Calculated properties

gaseous RuH(hfac)(CO)2⁺, doublet, cation of: dicarbonyl(hexafluoroacetylacetonato)hydridoruthenium / ωB97X-D3(BJ) / stockholder spin population of the hfac ligand 0.14 / ρ_spin per CO ligand (Hirshfeld) 0.03